According to GW (G₀W₀@PBE), ordered Cs0.5Rb0.5Br0.5I0.5 [#123] (uniaxial strain ε = -3% along [100]) has a theoretical direct band gap of 5.963 eV.